α-In₂Se₃-like monolayer Ga₂Se₃, at +4% biaxial strain, uniform polarization reversal at fixed lattice, starting with the fourfold metal below and sixfold above, s is the path length over all atoms | r2SCAN+rVV10 (remark: not checked against measurements) | energy relative to the start at s = 0.29 Å 3.6 meV per 5-atom cell | energy relative to the start at s = 0.58 Å 10.5 meV per 5-atom cell | energy relative to the start at s = 0.78 Å 12.5 meV per 5-atom cell | energy relative to the start at s = 1.12 Å 5.8 meV per 5-atom cell | energy relative to the start at s = 1.45 Å -11.5 meV per 5-atom cell | energy relative to the start at s = 1.79 Å -30.5 meV per 5-atom cell
α-In₂Se₃-like monolayer Ga₂S₃, at -2% biaxial strain, uniform polarization reversal at fixed lattice, starting with the fourfold metal below and sixfold above, s is the path length over all atoms | r2SCAN+rVV10 (remark: not checked against measurements) | energy relative to the start at s = 0.29 Å 8.2 meV per 5-atom cell | energy relative to the start at s = 0.57 Å 28.7 meV per 5-atom cell | energy relative to the start at s = 0.84 Å 59.1 meV per 5-atom cell | energy relative to the start at s = 1.12 Å 89.9 meV per 5-atom cell | energy relative to the start at s = 1.39 Å 112.6 meV per 5-atom cell | energy relative to the start at s = 1.64 Å 123.4 meV per 5-atom cell